NiCo₂FeB₄ [#6] | PET-OMat-S (machine-learned potential) | volume: 7.8 Å³/atom
AgAuNi4Sn4 [Pm], -1.2% uniaxial strain along [010] | SevenNet-l3i5 (machine-learned potential) | volume: 17.4 Å³/atom
AlCo [#198], uniaxial strain ∥ [001]: +1% | SevenNet-l3i5 (machine-learned potential) | volume: 12.3 Å³/atom
LaPbBaPO₆ [#216], +3% equibiaxial strain in (001) | DFT-PBEsol | volume: 14.0 Å³/atom
HfZrC2 [R-3m] | PET-OMat-S (machine-learned potential) | volume: 12.8 Å³/atom
Zn₂HgS₃ [#156], -0.5% equibiaxial strain in (0001) | Stillinger-Weber (force field) | volume: 21.4 Å³/atom
Sc2GaAlO6 [P-6m2], -2.25% uniaxial strain along [1-100] | DFT (r2SCAN) | volume: 10.6 Å³/atom
LiF₂H [#166], -1% equibiaxial strain in (0001) | PBE+D3(BJ) | volume: 8.4 Å³/atom